First-principles data

## TaC (Fm-3m), Os migration by the vacancy mechanism, on C's site, paired with a vacancy of C
r²SCAN results
Bader charge of Os in the lowest-energy configuration: -1.52 e
local magnetic moment on Os in the most stable configuration: 0 Bohr magnetons
relaxation volume in the lowest-energy state: 14.0 Å³
d_min(Os-Ta) in the lowest-energy configuration: 2.42 angstrom

## Al3Ni2 (P-3m1, no. 164), vacancy-assisted osmium migration, Ni-site substitutional–vacancy pair, vacancy also on the Ni site
r²SCAN results
Bader charge of Os in the lowest-energy configuration: -4.71 e
local magnetic moment on Os in the most stable configuration: 0 Bohr magnetons
relaxation volume in the lowest-energy state: 5.7 Å³
d_min(Os-Al) in the lowest-energy configuration: 2.44 angstrom
d_min(Os-Ni) in the lowest-energy configuration: 2.77 angstrom

## Re (P6_3/mmc, no. 194), vacancy-assisted osmium migration, Re-site substitutional–vacancy pair, vacancy also on the Re site
r²SCAN results
Bader charge of Os in the lowest-energy configuration: -0.51 e
local magnetic moment on Os in the most stable configuration: 0 Bohr magnetons
relaxation volume in the lowest-energy state: -5.5 Å³
d_min(Os-Re) in the lowest-energy configuration: 2.70 angstrom